Q: What does PBE give for BaAlGe (P-6m2)?
A: The density of states N(E) averaged over approximately EF ± 0.2 eV is 0.549 states/eV per atom and the mean Fermi velocity ⟨vF⟩ is 4.522 10⁵ m/s.

Q: What does WC give for Nb2SrBaO6 (P4/mmm) (remark: doubtful)?
A: The density of states N(E) averaged over approximately EF ± 0.2 eV is 0.253 states/eV per atom.

Q: What does PBEsol give for Ta2MoSi6 (I4/mmm)?
A: The density of states N(E) averaged over approximately EF ± 0.2 eV is 0.225 states/eV per atom.

Q: What does PBE give for ZrCo2BaO6 (P4/mmm) (remark: doubtful)?
A: The density of states N(E) averaged over approximately EF ± 0.2 eV is 0.508 states/eV per atom.

Task: estimate the PBE+D2 result for V3S4Se2 (P-3m1) (+1% strain applied along the [11-20] axis) (remark: doubtful).
Answer: density of states N(E) averaged over approximately EF ± 0.2 eV 0.758 states/eV per atom

Task: estimate the r2SCAN result for RuMoSi (F-43m) (remark: doubtful).
Answer: density of states N(E) averaged over approximately EF ± 0.2 eV 0.099 states/eV per atom

Task: estimate the MS2 result for NiZrHf2Si4 (Pm).
Answer: density of states N(E) averaged over approximately EF ± 0.2 eV 0.495 states/eV per atom

Task: estimate the SCAN result for MoZrGeSi3 (Amm2) (lattice parameters set to WMoGeSi3 values).
Answer: density of states N(E) averaged over approximately EF ± 0.2 eV 0.354 states/eV per atom

Q: What does PBEsol give for SnCoF6 (Fm-3m) (remark: doubtful: the run may have ended in a false, metastable or unconverged electronic or spin state)?
A: The density of states N(E) averaged over approximately EF ± 0.2 eV is 1.028 states/eV per atom.

Task: estimate the PW91 result for Au6CSi2 (P-62m) (at 16 GPa).
Answer: density of states N(E) averaged over approximately EF ± 0.2 eV 0.398 states/eV per atom

Q: What does PBE give for Hf5CN4 (I4/mmm) (-3% strain applied along the [110] axis)?
A: The density of states N(E) averaged over approximately EF ± 0.2 eV is 0.273 states/eV per atom, the strain-induced change in total energy is 20.75 meV per atom and the longitudinal stress in uniaxial tension (+) or compression (−) is -19.87 GPa.

Task: estimate the PBE result for Cu3Co (P-6m2).
Answer: density of states N(E) averaged over approximately EF ± 0.2 eV 0.574 states/eV per atom, mean Fermi velocity ⟨vF⟩ 4.747 10⁵ m/s, near-EF spin polarization -42.64 % and largest local spin magnetic moment μ_spin 1.635 μ_B

Task: estimate the revPBE result for WC-type MoP.
Answer: density of states N(E) averaged over approximately EF ± 0.2 eV 0.410 states/eV per atom and mean Fermi velocity ⟨vF⟩ 5.971 10⁵ m/s

Q: What does r2SCAN give for Hg2SnCdSe4 (Pmmm)?
A: The density of states N(E) averaged over approximately EF ± 0.2 eV is 0.188 states/eV per atom.

Q: What does WC give for L11 CuNi (remark: doubtful)?
A: The density of states N(E) averaged over approximately EF ± 0.2 eV is 0.833 states/eV per atom, the near-EF spin polarization is -28.54 % and the largest local spin magnetic moment μ_spin is 0.210 μ_B.

Task: estimate the PBEsol result for Co3Mo3Nb2 (Amm2).
Answer: density of states N(E) averaged over approximately EF ± 0.2 eV 1.283 states/eV per atom

Q: What does r2SCAN+D3(BJ) give for SnSeTe (P63mc)?
A: The density of states N(E) averaged over approximately EF ± 0.2 eV is 0.502 states/eV per atom.

Task: estimate the SCAN result for MoTiN2 (P3m1).
Answer: density of states N(E) averaged over approximately EF ± 0.2 eV 0.387 states/eV per atom and mean Fermi velocity ⟨vF⟩ 2.496 10⁵ m/s

Q: What does rev-vdW-DF2 give for TaSTe (P-6m2) (lattice parameters set to ReSTe values)?
A: The density of states N(E) averaged over approximately EF ± 0.2 eV is 0.943 states/eV per atom.

Task: estimate the r2SCAN result for GaGdMg (P-62m) (remark: doubtful).
Answer: density of states N(E) averaged over approximately EF ± 0.2 eV 0.265 states/eV per atom and near-EF spin polarization 24.24 %

Q: What does PBEsol give for SnGe (I-4m2)?
A: The density of states N(E) averaged over approximately EF ± 0.2 eV is 0.429 states/eV per atom and the mean Fermi velocity ⟨vF⟩ is 12.55 10⁵ m/s.

Q: What does PBEsol give for MoIr (R-3m) (+1.5% biaxial strain in the (0001) plane)?
A: The density of states N(E) averaged over approximately EF ± 0.2 eV is 0.797 states/eV per atom, the mean Fermi velocity ⟨vF⟩ is 6.294 10⁵ m/s, the strain-induced change in total energy is 13.27 meV per atom and the direction-averaged in-plane stress σip (positive for tension) is 9.655 GPa.

Task: estimate the vdW-DF-cx result for a sheet of VWSe4.
Answer: density of states N(E) averaged over approximately EF ± 0.2 eV 0.538 states/eV per atom, near-EF spin polarization -7.38 % and largest local spin magnetic moment μ_spin 0.582 μ_B

Task: estimate the PBEsol result for CuCdAuLa (F-43m) (external pressure of 6 GPa).
Answer: density of states N(E) averaged over approximately EF ± 0.2 eV 0.842 states/eV per atom and mean Fermi velocity ⟨vF⟩ 4.692 10⁵ m/s